DFT (r2SCAN) predicts that tetragonal BeGe5Sb2 (No. 115) has a B0 of 64 GPa. DFT (r2SCAN) gives triclinic CNb8 (No. 2) an E_f of -0.17 eV atom⁻¹. DFT (r2SCAN) predicts that a (111)-oriented cubic Bi3Ni3O11 surface (No. 201) has a work function Φ of 5.63 eV. hybrid DFT (HSE06) predicts that tetragonal ordered BeSe0.5S0.5 (No. 122) has a calculated minimum direct band gap of 3.69 eV. DFT (r2SCAN) predicts that tetragonal Fe2MnZn (No. 123) has a theoretical density of 7.51 g/cm^3, a formation energy with respect to competing phases of 84 meV/atom, an E_coh of 3.48 eV atom⁻¹ and a density of states at the Fermi energy of 0.61 per eV per atom. DFT (r2SCAN) predicts that hexagonal AuC5Ta6 (No. 194) has an atomic volume of 12.3 Å3/atom. DFT (r2SCAN) predicts that CaPd5C3 (P3) has a theoretical density of 7.96 g/cm^3, a formation energy with respect to competing phases of 71 meV/atom and a density of states at the Fermi energy of 0.72 per eV per atom. r²SCAN+rVV10 predicts that triclinic Bi2O5Pt (No. 1) (non-spin-polarized) has a theoretical density of 10.26 g/cm^3 and an E_coh of 4.29 eV atom⁻¹. r²SCAN+rVV10 gives cubic BiGaHg4S4 (No. 216) an atomic volume of 34.8 Å3/atom. SCAN predicts that monoclinic Cu2NbO6Sb (No. 12) has a net magnetization of 0.00 Bohr magnetons per atom. r²SCAN+rVV10 predicts that orthorhombic AsCrFMn (No. 59) (remark: the magnetic order is undecided) has a maximum local magnetic moment of 4.25 μ_B, a saturation magnetization of 0.00 T, an absolute DOS spin polarization at EF of 0.00 % and a lowest energy among non-FM spin configurations, referenced to FM of -230 meV per magnetic atom. r²SCAN+rVV10 predicts that Mg4InPSe4 (P3m1) has an E_f of -1.22 eV atom⁻¹. DFT-PBEsol gives a (101)-oriented tetragonal CoPd3S4 surface (No. 84) a surface energy γ of 0.85 J m-2. DFT (r2SCAN) predicts that a (01-1)-oriented triclinic La2MoO6 surface (No. 2) has a surface energy γ of 0.35 J m-2. DFT-PBEsol gives rhombohedral MnRu3Si4 (No. 146) a B0 of 223 GPa. DFT (r2SCAN) gives orthorhombic IrSe6SiSr2 (No. 65) an E_f of -0.93 eV atom⁻¹. r²SCAN+rVV10 predicts that triclinic Au4NiS3 (No. 1) has a theoretical density of 11.38 g/cm^3, a formation energy with respect to competing phases of 130 meV/atom, an E_coh of 3.74 eV atom⁻¹ and a density of states at the Fermi energy of 0.38 per eV per atom. a learned potential, on a structure that the potential relaxed and DFT didn't predicts that monoclinic P2RuZr (No. 4) has a MLIP-relaxed volume (no DFT relaxation) of 15.45 Å3/atom, a MLFF formation energy E_form of the MLFF-optimised structure without DFT re-optimisation of -0.822 eV atom⁻¹ and an energy relative to competing phases from a machine-learning potential, on a geometry optimized with the potential but not with DFT of 270 meV/atom. DFT (r2SCAN) predicts that monoclinic Fe2GaMnO12Y4 (No. 14) has a maximum local magnetic moment of 3.82 μ_B, a saturation magnetization of 0.00 T and a lowest energy among non-FM spin configurations, referenced to FM of -140 meV per magnetic atom. DFT (r2SCAN) predicts that ZrGe7 (R-3m) has an atomic volume of 20.4 Å3/atom. r²SCAN+rVV10 predicts that orthorhombic I6MgTe2 (No. 70) has an E_f of -0.33 eV atom⁻¹. DFT (r2SCAN) gives Cd3MnFe4Ga4S16 (P1) (remark: the magnetic order is undecided) a maximum local magnetic moment of 4.12 μ_B, a saturation magnetization of 0.09 T and a lowest energy among non-FM spin configurations, referenced to FM of -443 meV per magnetic atom. r²SCAN+D4 gives a (10-11)-oriented trigonal STe surface (No. 152) a surface energy γ of 0.19 J m-2. DFT (r2SCAN) predicts that ScW2CoB3 (Cmcm) has a B0 of 271 GPa.